compound & symmetry & system & method & remark & result \\
\hline
ruthenium (Ru) & P6$_3$/mmc & step edge parallel to [-12-10] (vicinal tilt toward (0001)) between (10-11) terraces, unreconstructed, terrace ending in a close pair of planes, one layer high, from the vicinal (20-23) surface with terraces 10.8 Å wide, lowest-energy edge termination in PBEsol, whose least coordinated atom is Ru with 7 neighbours & r2SCAN+rVV10 on rescaled PBEsol geometries & this method missed its lab check; depends on the convention for the terraces' area, here their perpendicular projection & step formation energy per period 388 meV; step formation energy per length 143.8 meV/Å \\
4H-silicon carbide & P6$_3$mc & silicon antisite on the carbon site, 4H polytype, charge 0, C3v symmetry, local vibrational mode: the highest of 2, mainly a stretch of Si-Si, in a phonon gap & PBEsol at r2SCAN's lattice & its lab check passed, but had no case like this & harmonic wavenumber 659 cm-1 \\
N on O's site in amorphous In-Zn oxide (In:Zn = 2:1) & - & at an O site originally bonded to Zn at 1.98 Å, In at 2.12 Å, In at 2.12 Å, In at 2.59 Å & HISS & a learned potential made the glass; not checked against measurements, and a related check on crystals missed; a single hole may be bound too weakly; one site in one model & effective correlation energy U -0.04 eV \\
oxygen vacancy with 2 incorporated fluorine atoms near the interface of amorphous Al$_2$O$_3$ on amorphous InGaZnO$_4$ & - & 2.5 Å into the amorphous InGaZnO4 from interface 2 & DFT-HSE06 & one site in one model; a nearby site is lower; a lower state of another sort isn't counted; a lower structure may be missing; not checked against measurements & binding energy (positive if bound) relative to 2 free F atoms (Fermi level at the VBM of amorphous InGaZnO4) 4.17 eV; binding energy (positive if bound) relative to 2 free F atoms (Fermi level at mid-gap of amorphous InGaZnO4) 6.79 eV \\